BiSbSeTe₂ (R3m), S_Se, 1 in 7 by PBE+D3(BJ) -> substitution energy -0.1 eV
α-quartz SiO₂ (P3₁21), B_Si, 1 in 9 by DFT (LDA) (remark: doubtful: it includes the strain energy of another functional's geometry) -> substitution energy 4.1 eV
HfTaNbC₃ (I4mm), Mo_Nb, 1 in 5 by DFT (r2SCAN) -> substitution energy 1.6 eV
ordered In₀.₂Ga₀.₂Al₀.₆As (R3m), Ge_Al (site 3 of 3), 1 in 12 by r2SCAN+SOC (remark: doubtful: it includes the strain energy of another functional's geometry) -> substitution energy 2.0 eV
ThTiB₄ (Cmmm), Lu_Th, 1 in 4 by r2SCAN+SOC (remark: doubtful: it includes the strain energy of another functional's geometry) -> substitution energy 0.1 eV
Cu2CdSnTe4 (I-42m), Zn substituting for Cu, 1 in 8 by SevenNet-l3i5 (machine-learned potential) -> substitution energy -0.6 eV
CdAl2Se4 (I41/amd), Ag substituting for Cd, 1 in 4 by PET-OMAD-S (machine-learned potential) -> substitution energy 1.2 eV
CdZnSiO₄ (I2₁2₁2₁), Al_Si, 1 in 4 by MACE-MPA-0 (machine-learned potential) -> substitution energy 1.5 eV
NbMo₃S₈ (Pmm2), P_S (site 1 of 4), 1 in 16 by DFT (LDA) (remark: doubtful: it includes the strain energy of another functional's geometry) -> substitution energy 2.1 eV
BaGa₂ (P4/nmm), Zn_Ga (site 2 of 2), 1 in 16 by DFT-PBE (remark: doubtful: it includes the strain energy of another functional's geometry) -> substitution energy 0.6 eV
WMoS2Te2 (P-6m2), Ta substituting for Mo, 1 in 4 by optB88-vdW -> substitution energy -1.6 eV
In5Al2P7 (Cm), Ga substituting for Al (site 1 of 2), 1 in 6 by r2SCAN+D4 (remark: doubtful: it includes the strain energy of another functional's geometry) -> substitution energy 0.5 eV